Simulation summary

Cu2GeSiO6 (Pmmn, #59)
functional: r2SCAN+U
net magnetic moment μ: 0.00 μB per atom